{"compound": "CoCp(CO)2 adsorbed on amorphous Al2O3 with 7.2 OH per nm²", "system": "intact molecule, surface coverage 0.90 nm^-2", "method": "r2SCAN+rVV10", "remark": "one small patch, and a learned potential made the glass; the surface is metastable, as it has a lower form", "shortest O-Al bond length between adsorbate and surface [Å]": 2.22, "largest Co-C bond length change, adsorbed minus free molecule [Å]": 0.038, "largest adsorption-induced change in C-C bond length [Å]": 0.034, "largest C-O bond length change, adsorbed minus free molecule [Å]": 0.014}